Computed values

r2SCAN molecular dynamics run on α-quartz SiO2(0001) with 9.7 geminal silanols per nm², then modified (added HF: 1.4 per nm²), recoil ejection of H2O from the surface, kick along the outward normal to the group H2O as a whole, which has no covalent bonds to the surface and whose H is outermost, 1.44 nm² cell at 0 K (remark: not checked against measurements; may be off, as the trajectory didn't conserve energy well; the threshold for a recoil of one of its atoms alone could be quite different) finished: threshold recoil energy = 0.751 eV, ratio of the threshold recoil energy to the frozen-atom removal energy = 1.00
r2SCAN molecular dynamics run on clean AlN(10-10) surface, recoil ejection of Al from the surface, recoil of an Al lying 0.21 Å below the topmost atom (3 Al-N bonds to the surface) at 25° to the outward normal, random open azimuth, 0.93 nm² supercell at 0 K (remark: not checked against measurements; a weaker kick sends it skimming sideways, and might free it in the end) finished: threshold recoil energy = 15.1 eV, ratio of the threshold recoil energy to the frozen-atom removal energy = 1.29
r2SCAN molecular dynamics run on clean Al(111) + 3.6 Cl/nm², recoil ejection of AlCl from the surface, kick along the outward normal to the group fragment of 1 Al and 1 Cl as a whole, which has 2 Al-Al and 2 Al-Cl bonds to the surface and whose Al lies 1.65 Å below the highest atom, 0.83 nm² cell at 0 K (remark: this method missed its lab check on differences between elements' cohesive energies; the threshold for a recoil of one of its atoms alone could be quite different) finished: threshold recoil energy (at which the Al leaves as AlCl3) = 2.23 eV
r2SCAN molecular dynamics run on Si0.5Ge0.5(100)-(2×1), with one H on each dimer atom, then modified (H replaced by Cl: 4.9 per nm²), recoil ejection of GeCl from the surface, kick along the outward normal to the group GeCl as a whole, which has 2 Ge-Si and 1 Ge-Ge bonds to the surface and whose Ge lies 2.10 Å below the highest atom, 1.22 nm² cell at 0 K (remark: not checked against measurements; the threshold for a recoil of one of its atoms alone could be quite different) finished: threshold recoil energy = 7.11 eV, ratio of the threshold recoil energy to the frozen-atom removal energy = 1.36
r2SCAN molecular dynamics run on reconstructed (001) facet of bare monoclinic HfO₂, recoil ejection of Hf from the surface, recoil of an Hf lying 0.92 Å below the topmost atom (5 Hf-O bonds to the surface) at 50° to the outward normal, random open azimuth, 1.06 nm² supercell at 0 K (remark: not checked against measurements; may be off, as the trajectory didn't conserve energy well; it passes close to another atom; a weaker kick sends it skimming sideways, and might free it in the end) finished: threshold recoil energy (at which the Hf leaves as HfO2) = 40.5 eV
r2SCAN molecular dynamics run on rearranged form of hydroxylated hexagonal La2O3(0001), with OH, recoil ejection of OH from the surface, center-of-mass impulse on OH along the outward normal, with its O atom 0.76 Å below the highest atom and 2 O-La bonds to the substrate, cell area 1.20 nm², T = 0 K (remark: not checked against measurements; it probably comes clear as an ion, and the cost of making it neutral is counted; the threshold for a recoil of one of its atoms alone could be quite different) finished: threshold recoil energy = 5.92 eV, ratio of the threshold recoil energy to the frozen-atom removal energy = 1.06
r2SCAN molecular dynamics run on clean W(110) + 14.2 O/nm², recoil ejection of O from the surface, 0.85 nm² slab at 0 K, outermost O launched along the outward normal, 3 bonds to substrate W (remark: this method missed its lab check on differences between elements' cohesive energies) finished: threshold recoil energy = 7.03 eV, ratio of the threshold recoil energy to the frozen-atom removal energy = 1.04
r2SCAN molecular dynamics run on GaN(0001) with every top Ga capped, three quarters by NH₂ and one quarter by NH₃, recoil ejection of NH3 from the surface, COM kick to NH₃ along the outward normal, 1 N-Ga bond to slab, group's N at depth 0.55 Å from topmost atom, A_cell = 1.05 nm², T = 0 K (remark: not checked against measurements; may be off, as the trajectory didn't conserve energy well; the threshold for a recoil of one of its atoms alone could be quite different) finished: threshold recoil energy = 2.47 eV, ratio of the threshold recoil energy to the frozen-atom removal energy = 1.05
r2SCAN molecular dynamics run on clean Ge(100)-p(2×2) buckled-dimer surface after addition of 3.1 O atoms per nm², recoil ejection of O from the surface, O atom 0.13 Å below the topmost atom, with 2 O-Ge bonds to the surface, recoil along the outward surface normal, 1.28 nm² cell, 0 K (remark: this method missed its lab check on differences between elements' cohesive energies) finished: threshold recoil energy = 7.76 eV, ratio of the threshold recoil energy to the frozen-atom removal energy = 1.13
r2SCAN molecular dynamics run on clean Pt(111) + 1.2 Cl/nm², recoil ejection of Cl from the surface, 0.80 nm² slab at 0 K, outermost Cl launched along the outward normal, 3 bonds to substrate Pt (remark: this method missed its lab check on differences between elements' cohesive energies; r2SCAN probably overstates the slab's magnetism) finished: threshold recoil energy = 2.95 eV, ratio of the threshold recoil energy to the frozen-atom removal energy = 1.01
r2SCAN molecular dynamics run on initially bare Si(100), with buckled dimers (p(2×2)), then modified (added Br: 13.5 per nm²), recoil ejection of Br from the surface, kick along the outward normal to the Br atom, which has 1 Br-Si bond to the surface and is outermost, 1.18 nm² cell at 0 K (remark: this method missed its lab check on differences between elements' cohesive energies) finished: threshold recoil energy = 5.34 eV, ratio of the threshold recoil energy to the frozen-atom removal energy = 1.47
r2SCAN molecular dynamics run on clean Ru(0001) + 1.3 Br/nm², recoil ejection of Br from the surface, 0.76 nm² slab at 0 K, outermost Br launched along the outward normal, 3 bonds to substrate Ru (remark: this method missed its lab check on differences between elements' cohesive energies) finished: threshold recoil energy = 3.80 eV, ratio of the threshold recoil energy to the frozen-atom removal energy = 1.02